Simulation summary

Within r2SCAN meta-GGA, a Ga atom (bonded to 4 O; to 5 O without the defect; 3.45 Å from the defect) at interstitial H (charge -1; as a hydroxyl; nearest metals Zn at 2.3 Å, Zn at 2.4 Å, Ga at 2.6 Å, Zn at 2.8 Å and Ga at 3.1 Å) in non-crystalline In–Ga–Zn oxide with [In]:[Ga]:[Zn] = 1:2:1 (remark: such values missed their lab check; a learned potential made the glass; metals trap two of the electrons, and in HSE06 such forms are almost never as stable as charge +1) is found to have a ⁷¹Ga QCC (C_Q) of 8.7 MHz and an asymmetry ηQ of the quadrupole coupling tensor of 0.56.
An O atom (bonded to 2 Ga and 1 Zn at 1.84 to 2.00 Å) in non-crystalline In–Ga–Zn oxide with [In]:[Ga]:[Zn] = 1:1:4 (defect-free, quenched sample 5) was studied in LAK on r2SCAN geometries (remark: such values missed their lab check; a learned potential made the glass), where its NQCC C_Q for ¹⁷O equals 4.10 MHz.
a parallel bilayer of CdI2-type ZnBr2 on ZrS2 sliding from AbC AbC to AbC BcA stacking (sites lettered from the bottom, anions in capitals, strained to a common lattice) was studied in optB86b-vdW (remark: not checked against measurements), where its in-plane lattice parameter a equals 3.684 Å, its change in the electrostatic potential step (top vacuum minus bottom vacuum) equals -38.5 mV and its switchable out-of-plane polarization P_2D (half the absolute change in dipole per area) equals 0.170 pC/m.
aqueous Si-O scission with HF as the etching species (Si(OH)3-OSi(OH)3 cluster for SiO2) (1 further explicit water, etchant at 1 mol/L, associative path) was studied in PBE0-D3(BJ)/SMD//B3LYP-D4 (remark: this method missed its lab check), where its Gibbs free energy barrier at 25 °C (largest rise from the reactants or any preceding minimum) equals 67.9 kJ mol⁻¹ and its log10 of the Eyring rate constant per bond (s⁻¹) at 25 °C and 1 M etchant equals 0.9.
the silicon nitride wet-etch step in which water, aided by H3PO4, cleaves the Si-N bond of the model cluster Si(NH2)2F-NH2 in aqueous solution (3 further explicit waters, etchant at 1 mol/L, associative path) was studied in ωB97M-V/C-PCM//B3LYP-D4 (remark: this method missed its lab check; the change with temperature is unreliable; another of the molecules may react from a side branch more easily; ωB97M-V's Si-N barriers are far below those from measured etch rates), where its log10 of the Eyring rate constant per bond (s⁻¹) at 80 °C and 1 M etchant equals 4.4 and its log10 of the Eyring rate constant per bond (s⁻¹) at 160 °C and 1 M etchant equals 5.9.
the reactant complex of the gas-phase protolysis TiCpCl3 + N2H4 → Ti(NH2NH)CpCl2 + HCl (singlet) was studied in r2SCAN-D4//ωB97X-D3(BJ) (remark: not checked against measurements), where its H(298 K) − ΣH(free reactants, 298 K) equals -44.5 kJ mol⁻¹.
An O atom (neighbours In at 2.01 Å (which has 4 O), In at 2.11 Å (6 O), In at 2.13 Å (6 O)) in non-crystalline In–Ga–Zn oxide with [In]:[Ga]:[Zn] = 2:1:1 (defect-free, quenched sample 7, 1 eV broadening, energy scale calibrated to ZnO's measured peak) was studied in LAK with a full core hole on r2SCAN geometries (remark: such values missed their lab check; a learned potential made the glass), where its O K-edge XANES onset energy at σ = 0.25 Mb equals 531.05 eV, its O K-edge absorption centroid position in the 528–548 eV window equals 538.56 eV, its energy of the 1st of 4 peaks in the oxygen K-edge X-ray absorption spectrum equals 532.7 eV, its O K-edge XAS peak position (peak 2 of 4) equals 535.9 eV, its oxygen K-edge NEXAFS peak position (3rd peak out of 4) equals 537.7 eV and its O K-edge NEXAFS peak position (4th of 4) equals 545.2 eV.
Interstitial lithium next to a nitrogen dopant on an oxygen site in α-quartz SiO2 (net spin 1 μB at charge -1 and 0 μB at charge -2, in a metastable form at charge -1) was studied in DD-r2SCAN (remark: one charge is never the lowest (negative U); the pair isn't bound at some charges; such values missed their lab check), where its vertical photoionization energy for electron emission from charge state -2 equals 4.14 eV and its vertical emission energy for radiative capture of a hole by the defect in charge state -2 equals 6.44 eV.